Relaxed structures from a DFT study of Ba on Hf's site next to interstitial Li in HfO2 (P21/c)

They can include metastable forms, forms that only their symmetry keeps from distorting, and reference structures, such as a clean host or a free molecule. Many lattices were held, and may come from another functional. Learned potentials proposed many of the starting structures, and made any amorphous part.

A supercell with the defect (1 Ba, 47 Hf, 1 Li and 96 O atoms, net moment 1 μB), relaxed in HSE06:
145
Lattice="-4.2489 10.3633 -5.2169 4.2489 10.3633 5.2169 11.0918 -5.1816 -5.2374" pbc="T T T"
Hf 7.74 5.387 -8.917
O 6.157 6.504 -7.973
O 6.701 3.858 -7.74
O 6.606 9.023 -7.714
O 3.356 6.006 -7.012
O 8.462 6.057 -7.032
O 8.457 11.257 -7.044
Hf 5.106 4.944 -6.773
O 8.571 0.862 -6.724
Hf 5.066 10.152 -6.748
Hf 7.291 2.341 -6.299
Hf 2.196 7.55 -6.317
Hf 7.265 7.558 -6.322
O 3.92 8.6 -6.068
O -1.123 8.665 -6.114
O 8.984 -1.748 -6.021
O 3.946 3.427 -6.049
O 9.023 3.461 -6.021
O 8.856 8.715 -6.02
O 10.78 11.705 -5.491
O 10.826 -3.891 -5.405
O 5.727 1.232 -5.287
O 10.917 1.307 -5.251
O 0.612 6.434 -5.32
O 5.707 6.422 -5.348
O 10.831 6.357 -5.341
O 0.616 11.636 -5.317
O 5.728 11.616 -5.338
O 6.213 3.921 -5.122
O 1.154 9.138 -5.124
O 6.175 9.108 -5.112
O 2.915 6.921 -4.429
O 7.999 6.882 -4.43
O -2.183 12.103 -4.402
O 2.919 12.102 -4.407
O 8.044 12.078 -4.421
O 7.991 1.797 -4.322
Hf -0.438 8.047 -4.155
Hf 4.654 7.966 -4.162
Hf 9.686 7.957 -4.16
Hf 9.729 -2.38 -4.113
Hf 4.654 2.807 -4.139
Hf 9.74 2.816 -4.123
Hf 9.822 13.09 -4.135
Hf -0.441 13.195 -4.138
Hf 4.648 13.16 -4.146
Hf 6.862 0.227 -3.694
Hf 11.99 0.238 -3.661
Hf 1.752 5.429 -3.706
Hf 6.851 5.378 -3.705
Hf 11.951 5.368 -3.714
Hf 1.765 10.588 -3.689
Hf 6.872 10.567 -3.721
Hf 6.893 15.717 -3.679
O 8.587 -0.841 -3.444
O 3.482 4.339 -3.447
O 8.587 4.331 -3.418
O 3.48 9.489 -3.446
O 8.564 9.489 -3.432
O -1.575 9.605 -3.437
O 8.606 14.638 -3.419
O 3.489 14.685 -3.419
O 5.312 11.692 -2.754
O 10.389 1.337 -2.709
O 5.297 1.353 -2.712
O 10.402 6.424 -2.73
O 0.162 6.528 -2.687
O 5.306 6.51 -2.743
O 0.193 11.716 -2.718
O 5.307 16.868 -2.713
O 10.341 11.749 -2.619
O 0.683 14.221 -2.561
O 5.79 -1.343 -2.51
O 5.776 3.847 -2.511
O 10.9 3.836 -2.508
O 5.784 9.002 -2.518
O 0.692 9.053 -2.484
O 5.788 14.192 -2.513
O 10.727 8.842 -2.449
O 0.96 3.997 -2.28
O 7.57 0.828 -1.772
O 2.509 0.857 -1.809
O 7.597 6.031 -1.802
O 2.53 6.108 -1.844
O 12.769 6.124 -1.847
O 2.533 11.242 -1.805
O 7.598 11.186 -1.816
O 2.491 16.404 -1.776
Hf 4.225 4.992 -1.554
Hf 4.232 10.102 -1.587
Hf 9.356 10.148 -1.558
Hf 4.231 15.357 -1.561
Hf 4.271 -0.198 -1.532
Hf 9.313 4.953 -1.538
Hf -0.922 10.127 -1.517
Hf -0.924 15.332 -1.533
Hf -0.84 5.049 -1.307
Hf 6.433 2.38 -1.087
Hf 11.536 2.378 -1.075
Hf 1.345 7.585 -1.073
Hf 6.457 7.558 -1.086
Hf 1.231 12.715 -1.14
Hf 6.518 12.726 -1.143
Hf 1.354 17.961 -1.086
Hf 1.399 2.329 -1.038
Hf 11.438 7.526 -1.042
O 8.161 3.429 -0.825
O 3.062 3.479 -0.795
O 13.228 3.489 -0.802
O 8.159 8.629 -0.797
O 3.056 8.653 -0.807
O 2.941 13.9 -0.795
O 4.953 11.541 -0.195
O 4.886 6.44 -0.14
O 9.947 6.412 -0.098
O 0.026 14.062 -0.121
O 5.363 3.939 0.086
O 10.457 3.919 0.102
O 0.253 9.084 0.129
O 5.368 9.093 0.11
O 10.467 9.093 0.124
O 5.356 14.269 0.067
O 0.223 19.512 0.098
O 0.196 3.936 0.192
O 2.115 6.882 0.792
O 7.174 6.919 0.823
O 12.266 6.884 0.824
O 2.024 12.119 0.795
O 7.161 12.114 0.798
Hf 3.862 12.963 0.762
O 2.066 17.619 0.78
Hf 3.805 7.981 1.075
Hf 8.892 7.992 1.084
Ba 1.228 15.495 1.405
Hf 6.002 5.401 1.514
Hf 6.049 10.557 1.522
O 2.594 4.302 1.817
O 2.611 9.491 1.814
O 7.759 9.537 1.771
O 3.307 14.296 2.148
O 4.464 6.521 2.444
O 4.449 11.77 2.458
O 4.926 9.06 2.715
Li 2.875 12.69 3.185
Hf 3.342 10.071 3.713
